DFT results

Compound; Space group; Case; Functional; Remark; Result
RuPd5; C2/m; -1.6% uniaxial strain along [100]; DFT (PBEsol); -; volume 14.2 Å3/atom
Mo₂As₂P; Amm2; -; HISS; -; calculated bandgap energy 0.00 eV
VCo₅Ga₆; Immm; -; DFT (r2SCAN); -; "density of electronic states g(E) within roughly 0.4 eV on either side of the Fermi level 0.449 states/eV per atom; degree of spin polarisation around EF 9.68 %; maximum local spin moment 1.684 μB"
chalcopyrite silver indium ditelluride; -; ε_biax = +1% in the (100) plane, all other strains zero; hybrid DFT (HSE06); -; "mean nearest-neighbor separation 2.828 Å; min. Te–1NN distance 2.827 Å; longest Te–neighbour distance in the first coordination sphere 2.832 Å"
V₄RhPt; F4̄3m; under biaxial strain of +3.6% in the (001) plane; DFT (r2SCAN); -; "density of electronic states g(E) within roughly 0.2 eV on either side of the Fermi level 0.824 states/eV per atom; direction-averaged in-plane stress σip (positive for tension) 8.627 GPa"
thorium nitride iodide (ThNI); P4/nmm; -; optB88-vdW+U; -; calculated min. direct gap 2.630 eV
PdZnIn4; P4/mmm; -; DFT (PBEsol); -; calculated bandgap energy 0.00 eV
BaAl₂SnO₆; P4/mmm; -; DFT (r2SCAN); -; "density 6.323 g/cm3; mean nearest-neighbor separation 2.005 Å; lattice parameter a 3.801 Å; c 7.379 Å; ⟨d⟩ from the Sn site to its 12 NNs 2.552 Å"
Cs₂SiS₃; C2/m; ε_[100] = +1%, uniaxial; hybrid DFT (HSE06); -; calculated bandgap energy 4.06 eV
Ta2WS4Te2; P3m1; -; rev-vdW-DF2; -; volume 21.7 Å3/atom
InAu₂Al₂P₅; C222₁; at the lattice parameters of InGa₂Al₂P₅; DFT (r2SCAN); -; "mean nearest-neighbor separation 2.376 Å; ⟨d⟩ from the Au site to its 4 NNs 2.399 Å"
C₂H₁₂Ga₂N₂; P2₁/c; external pressure of 2 GPa; r2SCAN+D4; -; volume 8.3 Å3/atom
Pb₃CdSe₄; I4/mmm; external pressure of 4 GPa; DFT (PBEsol); -; volume 25.2 Å3/atom
CdBiAsO₅; P1̄; -; hybrid DFT (HSE06); -; volume 14.9 Å3/atom
Sc₂Bi₂Sb₂Te₉; Cm; -; rev-vdW-DF2; -; direction-averaged hole mass mh (harmonic mean) 0.227 m0
Ti₇P₃; P6₃mc; -; hybrid DFT (HSE06); -; E_f -1.03 eV/atom
Cs2U2O7; C2/m; +1.5% biaxial strain in the (001) plane; DFT (r2SCAN); -; "lattice parameter a 14.79 Å; b-axis length 4.402 Å; c 7.469 Å; density 6.386 g/cm3; mean nearest-neighbor separation 2.161 Å; min. O–1NN distance 1.844 Å"
chalcostibite CuSbS2; Pnma; at 4.5 GPa; hybrid DFT (HSE06); -; "longest S–neighbour distance in the first coordination sphere 2.427 Å; relative volume change -7.107 %"
Lu3PBi2; P-3m1; -2.25% biaxial strain in the (0001) plane; DFT (r2SCAN); -; relative change in the (0001) interplanar spacing 1.926 %
perovskite-type Mn₄C; -; -; DFT (PBEsol); "doubtful; without LO-TO splitting"; maximum zone-center phonon frequency (no LO-TO splitting) 795 cm^-1
C₆H₆O₄; P2₁; external pressure of 4 GPa; optB88-vdW; -; calculated bandgap energy 3.09 eV
Ba₂PdTe; R3̄m; -; hybrid DFT (HSE06); -; "calculated min. direct gap 1.126 eV; Hill shear modulus 15.27 GPa; Hill Young's modulus EH 38.80 GPa; C11 46.51 GPa; C12 16.93 GPa; C13 20.51 GPa"
Nb₂CuCS₂; P3m1; -; SevenNet-0 (machine-learned potential); -; "Hill shear modulus 44.27 GPa; Hill Young's modulus EH 121.0 GPa; C11 204.8 GPa; C12 98.92 GPa; C13 128.1 GPa; C33 256.0 GPa"
RhCu2; Cmcm; -; DFT (PBEsol); -; softest optical mode frequency at q = 0 (negative if unstable) 108.3 cm^-1